crystal & symmetry & case & functional & remark & result \\
\hline
Ru6TaTi & P4/mmm, tetragonal & - & r²SCAN+SOC & - & density of states within about 0.4 eV of the Fermi level 1.102 states/eV per atom \\
Br6Ca2Pb & C2/m, monoclinic & freestanding sheet, 2-layer & DFT-LDA & - & ionization potential 7.48 eV \\
Al3GaInP5 & P1, triclinic & neutral Al-site vacancy (site 2 of 3), 40 atoms per supercell, pure elements as reference & HSE & doubtful: it includes the strain energy of another functional's geometry & formation energy 5.66 eV \\
PtY2 & Pnma, orthorhombic & (001) surface, 8.7 Å thick layer & r²SCAN+D3(BJ)-ATM & - & density of states within about 0.4 eV of the Fermi level 0.929 states/eV per atom \\
AgSiSr & P63/mmc, hexagonal & neutral interstitial C, 24 atoms/cell & rev-vdW-DF2 & - & density of states within about 0.4 eV of the Fermi level 0.592 states/eV per atom \\
Sn5Sr3 & Cmcm, orthorhombic & - & GGA-PBEsol & - & density of states within about 0.4 eV of the Fermi level 0.400 states/eV per atom; shear modulus (Hill average) 21.83 GPa; Young's modulus (Hill average) 54.60 GPa; Poisson's ratio (Hill average) 0.251; longitudinal speed of sound in a polycrystal 3.344 km/s; transverse speed of sound in a polycrystal 1.929 km/s \\
Ga4Rh5Ta & P4/mmm, tetragonal & - & MACE-MPA-0 (machine-learned potential) & without LO-TO splitting & highest zone-center phonon 215 cm-1 \\
Ba3O9Ta2Ti & P-3m1, trigonal & - & HSE & - & density of states within about 0.4 eV of the Fermi level 0.210 states/eV per atom \\